Computed values

| compound | space group | case | functional | remark | result | lab value |
|---|---|---|---|---|---|---|
| Cs2InScS4 | P-3m1, #164 | - | PBEsol | doubtful | hole mass (harmonic mean over directions) 0.646 m_e | - |
| Ba2WO5 | Pnma, #62 | uniaxial [001] strain of +1% | PBEsol | - | lowest optical phonon at the zone centre (negative if imaginary) 43.97 cm⁻¹; mean electronic relative permittivity 4.639; long-wavelength refractive index (mean over directions) 2.154 | - |
| SrCuZn2Sn | Imm2, #44 | - | HSE06 | - | formation energy -0.27 eV/atom | - |
| gamma′-GaSe | - | - | PBEsol+D3(BJ) | - | computed smallest direct gap 0.798 eV | GaSe (ε, P-6m2): smallest direct gap = 2.03 eV (single crystal, 300 K, from excitonic lineshape fit to absorption edge, E perpendicular to c, optical absorption) |